[PBE] HfZrN2 (hafnium zirconium nitride) in P4/mmm (remark: without LO-TO splitting): top zone-centre optical mode = 513 cm-1
[GFN1-xTB (tight binding)] SnSi2Ge3 in Imm2, +0.5% uniaxial strain along [001] (remark: without LO-TO splitting): top zone-centre optical mode = 350 cm-1
[LDA] α-Mg, +2.25% strain along [11-20], no Poisson relaxation (remark: without LO-TO splitting): top zone-centre optical mode = 260 cm-1 [experiment: unstrained Mg (hcp, P63/mmc): highest zone-centre phonon 7.23 THz, or 241 cm⁻¹ (290 K, Γ3+ mode, from force-constant fit to measured phonon data)]
[PET-OMat-S (machine-learned potential)] CdBeTiPb2 in P4/nmm (remark: without LO-TO splitting): top zone-centre optical mode = 439 cm-1